Within DFT (r2SCAN), the (110) facet of CoPdZn2 (P4/mmm, No. 123) (6.2-Å-thick slab) is found to have a magnetization M of 0.34 Bohr magnetons per atom.